amorphous In-Ga-Zn oxide (In:Ga:Zn = 5:1:6), O atom (bonded to 2 In and 2 Zn; to 1 In and 3 Zn without the defect; 2.50 Å from the defect) at an O vacancy (charge +2; the missing O was bonded to 1 In and 2 Zn; nearest metals In at 2.2 Å, Zn at 2.7 Å, Zn at 2.8 Å, Zn at 2.8 Å and Zn at 3.0 Å)
functional: r2SCAN
remark: such values missed their lab check; a learned potential made the glass; includes a lasting rearrangement of the glass
¹⁷O quadrupolar coupling constant C_Q: -2.96 MHz
quadrupolar asymmetry: 0.41